First-principles data

## tetragonal PbZrCa2O6 in #123
rSCAN results
remark: doubtful: it includes the strain energy of another functional's geometry
formation energy from the elements: -2.58 eV/atom